Simulation summary

Calculations on MgCd3At8 (I-42m) with rVV10 yield a harmonic average of the effective mass of holes over crystal directions of 0.401 m₀, a modulus of rigidity (Hill average) of 5.70 GPa, an E_Hill of 15.34 GPa, a maximum zone-centre vibrational frequency of the computational cell of 253.0 cm-1, an energy of mixing ΔE_mix (reference states: MgAt2 and CdAt2, both in space group P42/nmc) of 0.606 meV atom⁻¹ and a Voigt-Reuss-Hill Poisson ratio ν_VRH of 0.345. Calculations on LiScRhSb (F-43m) with mTASK yield a harmonic average of the effective mass of holes over crystal directions of 0.270 m₀.